First-principles data

When Mo₃Al₈ in C2/m is calculated with r²SCAN, the mean on site force constant (Mo) is 262 N/m and the mean on site force constant (Al) is 154 N/m.